NaBeP (space group P6̄m2) | DFT (LDA) | computed bandgap 0.63 eV
NiBi₂ (space group Pa3̄), (110) facet, 9.2 Å slab | DFT-r2SCAN | computed bandgap 0.00 eV
RhCoPt₂ (space group R3̄m), (112̄0) facet, 5.4 Å slab | HSEsol | computed bandgap 0.00 eV
RhNi₄Cu₄ (space group I4/mmm) | r²SCAN+rVV10 | computed bandgap 0.00 eV
RbCl₂ (space group P1̄) | DFT-HSE06 | computed bandgap 3.76 eV
Ta₃Mo₂ (space group I4/mmm) | r²SCAN+SOC | computed bandgap 0.00 eV
CN (space group Pnnm), (010) facet, 7.9 Å slab | DFT (LDA) | computed bandgap 0.00 eV
Fe₁₃Co₃ (space group P4/mmm) | DFT-r2SCAN | computed bandgap 0.00 eV
BaY₃Ru (space group P6₃/mmc) | HISS | computed bandgap 0.00 eV
Ba₂CuO₂IBr (space group I4mm) | DFT-r2SCAN | computed bandgap 0.00 eV
CsHgBrI2 (space group P21/m), (010) surface, 10.1 Å film | HISS | computed bandgap 3.65 eV
MnCo₄In₃ (space group C2/m) | HISS | computed bandgap 0.00 eV
Rb₂NaBi (space group Cmcm) | HSEsol | computed bandgap 0.31 eV
Hf2CSe (space group R3m), (11-20) surface, 10.1 Å film | HSE03 | computed bandgap 0.00 eV
RbKAg₂Te₂ (space group P3̄m1) | HSE12s | computed bandgap 1.38 eV
SnO₂ (space group Pnma) | GW (G0W0 from r²SCAN) | computed bandgap 2.67 eV; vs measured: SnO2 (P42/mnm): band gap = 3.7 eV (n-type)